Computed values

Q: What does HSE06 give for YAgSn2Se4 (space group P2/m)?
A: The calculated E_gap is 0.93 eV.

Task: estimate the HSE06 result for Ba2Zn2SnAs4 (space group C2/m, monoclinic).
Answer: calculated E_gap 0.00 eV

Q: What does HSE06 give for Na6PbO5 (space group I4mm, tetragonal)?
A: The calculated E_gap is 2.62 eV.

Task: estimate the r2SCAN result for CaMg2FeH8 (space group P-3m1).
Answer: calculated E_gap 2.47 eV

Task: estimate the HSE06 result for Tl4SiSe4 (space group C2/c).
Answer: calculated E_gap 1.74 eV
In the lab, Tl4SiSe4 (phase not stated) shows a band gap of 1.7 eV.

Task: estimate the HSE06 result for SmHP4O12 (space group P-1, triclinic) (remark: 4f levels left out).
Answer: calculated E_gap 7.91 eV

Task: estimate the HSE06 result for RbNpVO6 (space group C2, monoclinic).
Answer: calculated E_gap 3.61 eV

Task: estimate the HSE06 result for AgBi2O3F (space group P21/m, monoclinic).
Answer: calculated E_gap 2.50 eV